{"compound": "orthorhombic In5AlSb6", "space_group": "Pmm2", "system": "neutral O at an interstitial site, 24-atom supercell, referenced to the pure elements", "method": "DFT (PBE)", "remark": "doubtful: it includes the strain energy of another functional's geometry", "E_f [eV]": -2.03}